optB86b-vdW on r2SCAN geometries predicts that Pd migration by the interstitial mechanism in Nb4N3 (I4/mmm) (remark: not checked against measurements) has a barrier to migration parallel to the (001) plane of 3.29 eV, an upper bound on the 3D migration barrier of 4.08 eV and a highest saddle-point energy along the Pd diffusion path relative to bulk Pd of 7.09 eV.
HSE06 ΔSCF on r2SCAN+rVV10 geometries predicts that a surface Zn atom (bonded to 3 O, and to C of the adsorbate; 1.1 Å below the adsorbate-free surface's top heavy atom) beside intact adsorbed C2H4 on hydroxylated (0001) slab of wurtzite ZnO (bridging OH: 5.6 nm⁻²) (surface concentration Γ = 0.92 nm⁻²) (remark: the slab has an unscreened polarization field; the slab's own field lowers the top's lines by roughly 0.2 eV against the substrate's; a bond of the surface opens) has a Zn 2p3/2 relative binding energy (substrate line set to zero) of -0.42 eV.
hybrid DFT (HSE06) predicts that an interstitial Ru atom in ordered AlSb0.125As0.875 (F-43m) (atomically ordered alloy) (remark: a lower state may be missing; this method missed its lab check) has a highest stable defect charge state of 2 e and a lowest stable net charge of 0.00 e.
DFT (r2SCAN) gives an O atom (bonded to 4 In; 3.75 Å from the defect) at interstitial H (charge +1; as a hydroxyl; nearest metals In at 2.6 Å, Zn at 2.6 Å, In at 2.6 Å, In at 2.7 Å and In at 3.2 Å) in amorphous oxide of In and Zn in the atomic ratio 1:1 (remark: such values missed their lab check; a learned potential made the glass) a C_Q (e²qQ/h) of ¹⁷O of 2.51 MHz and an electric-field-gradient (EFG) asymmetry η of 0.48.
HSE06 on r2SCAN geometries gives an O atom (bonded to 1 In and 2 Ga; 2.90 Å from the defect) at an O vacancy (charge 0; the missing O was bonded to 1 In and 2 Zn; nearest metals Zn at 1.8 Å, In at 1.8 Å, Zn at 1.8 Å, In at 3.4 Å and In at 3.4 Å) in amorphous indium gallium zinc oxide with an atomic ratio of In:Ga:Zn = 1:3:2 (remark: such values missed their lab check; a learned potential made the glass) a C_Q (e²qQ/h) of ¹⁷O of 3.94 MHz.
DFT (r2SCAN) predicts that an O atom (bonded to 1 Ga and 3 Zn; 3.43 Å from the defect) at interstitial H (charge -1; as H on metal; nearest metals Zn at 1.7 Å, Zn at 1.8 Å, Ga at 3.0 Å, Ga at 3.1 Å and Ga at 3.1 Å) in amorphous Ga-Zn oxide (Ga:Zn = 1:1) (remark: such values missed their lab check; a learned potential made the glass; usually not the lowest form at this charge; the sign means little, as η is near 1) has a C_Q (e²qQ/h) of ¹⁷O of 4.10 MHz and an electric-field-gradient (EFG) asymmetry η of 0.98.
r2SCAN-D4/SMD//B3LYP-D4 gives the aqueous cleavage of the Si-As bond of SiH2(OH)-AsH2 (a cluster model of arsenic-doped silicon) by F⁻ with NH4⁺ (associative route in 1 M pre-associated etchant with 3 extra explicit solvent waters) (remark: this method missed its lab check) a relative Gibbs energy of the post-reaction complex (25 °C, separated reactants as zero) of -41.1 kJ mol⁻¹.
r2SCAN+rVV10 predicts that a short-circuited Co(0001)/wurtzite ZnO(0001)/Co(0001) capacitor (t = 8 cation planes, hcp Co with in-plane lattice set to the film's, abrupt interfaces, single polarization domain) (remark: not checked against measurements) has a mean bulk cation–anion polar displacement along the out-of-plane direction of 0.63 Å.
r2SCAN+rVV10 predicts that a B atom (bonded to 4 H and B; 1.5 Å above the adsorbate-free surface's top heavy atom) of intact adsorbed B2H6 on bare monoclinic HfO2(001) (coverage 0.95 per nm²) (remark: the surface is metastable, as it has a lower form; at best metastable, as a reacted form is lower; a bond of the surface opens) has a shortest B–H bond length of 1.18 Å, a largest bonded B–H distance of 1.31 Å and a r(B-B) of 1.70 Å.
PBEsol ΔSCF on r2SCAN geometries gives a K dopant on a Ga site in hexagonal GaN (charge -2, atom: Ga with 4 N at 1.86 to 1.98 Å, 3.2 Å from the defect) (remark: such values missed their lab check, which had only other elements) a Ga 2p binding energy shift with respect to the pristine bulk of -0.94 eV.
DFT (PBEsol) predicts that W/Cu(111) (single adatom, 1.5% biaxial tensile strain) (remark: the same calculation in r2SCAN+rVV10 missed its lab check on metal adatoms) has an E_ads (vs. isolated atom, negative = bound) of -3.621 eV.
DFT (r2SCAN) predicts that a Zn atom (bonded to 4 O; 3.90 Å from the defect) at an O vacancy holding one H (charge -1; as H on metal; the missing O was bonded to 1 Ga and 2 Zn; nearest metals Zn at 1.6 Å, Ga at 1.7 Å, Zn at 2.1 Å, Zn at 3.2 Å and Ga at 3.3 Å) in amorphous indium gallium zinc oxide with an atomic ratio of In:Ga:Zn = 1:1:2 (remark: not checked against measurements; a learned potential made the glass; it may ionize in a larger cell; metals trap two of the electrons, and in HSE06 such forms are almost never as stable as charge +1; without the cell's charged background, about 0.2 eV higher per unit of positive charge; with the core hole its sign may differ) has an initial-state ΔBE(Zn 1s) vs. the Zn mean in the defect-free film of -0.03 eV and an initial-state Zn 1s core-level binding energy shift relative to the same atom in the defect-free structure of 0.04 eV.
r2SCAN+rVV10 predicts that a B dopant on a Te site in BiSbTe3 (P2/m) (ordered-alloy host, defect on the 2n Wyckoff position with 1 Sb and 2 Bi neighbours (mean distance 3.04 Å)) has a boron Bader net charge at a total defect charge of -1 of -0.47 e and a boron Bader net charge at a total defect charge of -3 of -0.51 e.
rev-vdW-DF2//r2SCAN+rVV10 predicts that the removal of one surface atom as YF3(g) on fluorinated bixbyite Y2O3(111) (3.1 bridging F/nm²) after adsorption of 4.1 HF/nm² (simulation cell with a 1.94 nm² cross-section parallel to the surface) (remark: not checked against measurements; a rebuilt layer, which a real surface needn't reach; an upper bound) has a lowest-energy removal cost among the sites examined, any ligands taken off the surface of 6.35 eV.
RPBE on rescaled r2SCAN geometries predicts that an extra He atom in amorphous Ti42Si8N50 (in one cell, at the most stable site, with nearby atoms N 2.40, N 2.48, N 2.53, N 2.60, N 2.65, Ti 2.66, Ti 2.89, Ti 3.03, Ti 3.18, Ti 3.19, Ti 3.20, Ti 3.26 Å away, without zero-point energy) (remark: not checked against measurements; a cell of the glass isn't fully settled; a learned potential made the glass) has an E_s at the lowest-energy site per atom, relative to gas-phase He of 0.63 eV.
r2SCAN+rVV10 predicts that a normal Si–Si bond in the vicinity of the Si0.75Ge0.25(001)/SiO2 interface (Si0.75Ge0.25 at the in-plane lattice constant of Si) (1.6 Å into the Si0.75Ge0.25 from interface 1, total charge 0, reaction: Si-Si + H2S → Si-SH + H-Si) (remark: one path at one site in one model; an end point may not be fully relaxed; the products have a lower arrangement; not checked against measurements) has an E_FS − E(site⁰) − E(H2S, gas) of 1.47 eV.